DFT results

1. alpha-quartz SiO2 (P3221), P on Si's site next to a vacancy of Si, net spin 1 μB at charge -2 and 0 μB at charge -3, in a metastable form at charge -3: HSE06 (remark: one charge is never the lowest (negative U); an unsure charge correction; such energies were too low in their lab check) vertical emission energy if radiative (electron capture at charge -2) 0.35 eV, vertical photoionization energy (electron release from charge -3) 3.80 eV, vertical emission energy if radiative (hole capture at charge -3) 4.02 eV, vertical photoionization energy (hole release from charge -2) 7.48 eV
2. amorphous-phase Ta₃N₅, reaction Ta-N + CH3OH → Ta-OCH3 + H-N of one molecule with one Ta-N bond, one site picked for a low TS, d(Ta–N) = 2.11 Å, CN(attacked Ta) = 6 N, CN(leaving N) = 4 Ta, ∠Ta–N–Ta = 95°, 119°, 148° to the bond: transition-state theory on r2SCAN+rVV10 (remark: not checked against measurements; a learned potential made the glass; other bonds change too; may be several orders of magnitude too high; the search is unsure in glasses with a metal; the attacked bond doesn't fully break; no tunnelling or back reaction) log10 of the rate constant in s⁻¹ (once the molecule is beside the bond, 25 °C) 4.4, log10 of the rate per bond in s⁻¹ (in equilibrium with the gas at 1 bar, 25 °C) -16.3
3. tetragonal (P42/nmc) phase of ZrO₂ doped with Al on 12.5% of cation sites, with 3.12% of the O sites vacant for charge compensation, on a (111) polar-phase template at -2% epitaxial strain, in its own energetically favored orientation, one Zr₂₈Al₄O₆₂ quasirandom configuration: r2SCAN+rVV10 (remark: the tetragonal cell is distorted, and is tetragonal only on average) effective coordination number of Al 4.2, mean bond length of Al 1.813 Å, effective coordination number of Zr 6.6, mean bond length of Zr 2.140 Å, effective coordination number of O 3.1, mean bond length of O 2.083 Å
4. AlN, complex of C replacing N and Ge replacing Al, charge -1, spin 1/2, about Cs symmetry, nucleus: N with 3 Al at 1.85 to 1.87 Å and 1 Ge at 2.02 Å, 2.02 Å from the atom with the most spin, mean of 2 alike: r2SCAN on HSE06 geometries (remark: this charge is never the stable one) quadrupole coupling eQVzz/h of ¹⁴N 1.24 MHz, net spin on the atom (in its Voronoi cell) 0.142 electrons
5. Mo diffusion along the Σ7 (21-30)[0001] symmetric tilt grain boundary in hcp Ru: RPBE (remark: the same calculation in r2SCAN missed its lab check) segregation energy from its most stable site in bulk Ru (negative if bound) -0.36 eV
6. diamond (C), complex of a substitutional S impurity and H at an interstitial site, charge 0, Cs symmetry, local vibrational mode: the 3rd highest of 3, a bend or wag of H across its bond to S: r2SCAN harmonic wavenumber 1804 cm-1
7. gas-phase ligand-exchange TS for Pt(CH₂CHCH₂)₂ + GeH₄ → PtH(CH₂CHCH₂) + GeH₃CH₂CHCH₂, step 2 of the 2-step singlet mechanism: ωB97X-D3(BJ) magnitude of the imaginary frequency 213 cm-1, Pt-Ge distance (additional bond between the two reactants) 2.58 Å, Pt-Ge Mayer bond order (additional bond between the two reactants) 0.45, total Hirshfeld charge on the first reactant's atoms 0.16 e
8. gaseous AgC10H19N2 in the saturated vapor over solid Ag2(C10H19N2)2 (C10H19N2 has SMILES CC(C)(C)N=C1CCC(C)(C)[N-]1), molecular crystal, space group P21/c, 2 formula units per primitive cell: r2SCAN-D4//rev-vdW-DF2 (remark: the same calculation in rev-vdW-DF2 missed its lab check on differences between like compounds; melting and decomposition are ignored; this method overstates metal-organics' vapor pressures, on average over tenfold; a very soft mode may overstate the entropy and pressure) mole fraction (at the temperature where the vapor pressure is 1 Torr) 4.3e-13
9. a-In–Ga–Zn–O with cation ratio In:Ga:Zn = 2:1:3, In atom (with a share of the trapped electrons; neighbours O at 2.13, 2.19, 2.23 and 2.29 Å; nearest metal In at 3.00 Å; 3.57 Å from the defect) at interstitial H (charge -1; as a hydroxyl; nearest metals Zn at 2.3 Å, Zn at 2.4 Å, Ga at 2.7 Å, Zn at 2.9 Å and Ga at 3.0 Å): LAK on r2SCAN geometries (remark: such values missed their lab check, which had only other elements; a learned potential made the glass; it may ionize in a larger cell; metals trap two of the electrons, and in HSE06 such forms are almost never as stable as charge +1; the sign means little, as η is near 1) quadrupole coupling C_Q of ¹¹⁵In -183 MHz, field-gradient asymmetry η 0.82
10. aqueous equilibrium [Cu(C10H12N2O8)]²⁻ + H2O ⇌ [Cu(C10H12N2O8)(OH)]³⁻ + H⁺, ligand, in any protonation state: ethylenediaminetetraacetate: PBE0-D3(BJ)/SMD//B3LYP-D4 with no outer waters and a literature proton hydration energy (remark: the same calculation in ωB97M-V/SMD missed its lab check; the method's mean absolute error on like measurements is 4.1 log units) pKa at 25 °C 20.4
11. amorphous oxide of In and Zn in the atomic ratio 1:5, O atom (neighbours Zn at 1.96 Å (which has 4 O), In at 2.13 Å (5 O), In at 2.20 Å (6 O), Zn at 2.23 Å (5 O)), quenched structure 5, no defects, broadening of 1 eV, energy axis shifted so the ZnO peak matches experiment: r2SCAN with a full core hole (remark: such values missed their lab check; a learned potential made the glass) onset of the O K-edge absorption (where the cross-section reaches 0.25 Mb) 531.31 eV, centroid of the O K-edge absorption (over 528 to 548 eV) 538.31 eV, peak energy of the O K-edge absorption (1st of 3 peaks) 532.6 eV, peak energy of the O K-edge absorption (2nd of 3 peaks) 540.5 eV, peak energy of the O K-edge absorption (3rd of 3 peaks) 547.4 eV
12. adsorbed CF₂CCHC(CF₂)O → adsorbed CFCCHC(CF₂)O + adsorbed F on θ-CuAl₂(101) with Al/Cu termination: rev-vdW-DF2 C-F distance in the transition state (breaking bond) 1.62 Å, magnitude of the transition state's imaginary frequency (rigid slab) 110 cm-1, net Bader charge on the adsorbate in the transition state -2.85 e, zero-point correction to the forward barrier -0.06 eV
13. the aqueous cleavage of the Si-O bond of Si(CH3)3-OH (a cluster model of a low-k organosilicate) by water (helped by H3PO4), 3 further explicit waters, etchant at 1 mol/L, associative path: ωB97M-V/SMD//B3LYP-D4 (remark: this method missed its lab check) Gibbs energy of the reactant complex relative to the separated reactants (25 °C) 24.8 kJ/mol, Gibbs energy of the first transition state relative to the separated reactants (Si-O forms and H transfer, 25 °C) 76.7 kJ/mol, Gibbs energy of the intermediate relative to the separated reactants (adduct, 25 °C) 76.6 kJ/mol, Gibbs energy of the product complex relative to the separated reactants (25 °C) 12.3 kJ/mol
14. HfC (Fm-3m), Pd migration by the vacancy mechanism, on C's site, paired with a vacancy of C, rich limits set by the pure elements or spontaneous vacancies, ignoring other compounds: RPBE on r2SCAN geometries (remark: the same calculation in r2SCAN missed its lab check; diffusion in real samples may be far faster) activation energy of diffusion with equilibrium vacancies (Hf-rich) 3.22 eV, activation energy of diffusion with equilibrium vacancies (C-rich) 4.34 eV
15. HF/Ge(100) at a coverage of 6.3 HF per nm² (starting from the clean p(2×2) buckled-dimer surface), recoil ejection of GeF2 from the surface, single 3.928 eV recoil event, entire GeF₂ fragment knocked perpendicularly away from the surface, initially held by 2 Ge–Ge bonds with its Ge atom 3.38 Å lower than the highest atom, lateral cell area 1.28 nm², 0 K: r2SCAN molecular dynamics gain in potential energy (at 20.8 fs) 0.65 eV, gain in potential energy (at 43.3 fs) 1.62 eV, gain in potential energy (at 76.3 fs) 2.61 eV, gain in potential energy (at 142.3 fs) 3.34 eV, gain in potential energy (at 239.8 fs) 3.12 eV, gain in potential energy (at 314.8 fs) 2.53 eV
16. monoclinic HfO2 (P21/c), C on O's site next to La on Hf's site, on the O site with 4 Hf neighbours at a mean 2.20 Å, net spin 1 μB at charge 0 and 0 μB at charge -1: HSE06 + one-dimensional multiphonon theory (remark: such values missed their lab check badly, and real capture can be far faster) direct multiphonon capture cross-section at 300 K (electron capture at charge 0) 2.7e-19 cm², direct multiphonon capture cross-section at 150 K (electron capture at charge 0) 5.2e-20 cm², direct multiphonon capture cross-section at 450 K (electron capture at charge 0) 1.4e-18 cm², direct multiphonon capture coefficient at 300 K (electron capture at charge 0) 2.5e-12 cm³/s, activation energy of the capture cross-section near 300 K (electron capture at charge 0) 0.09 eV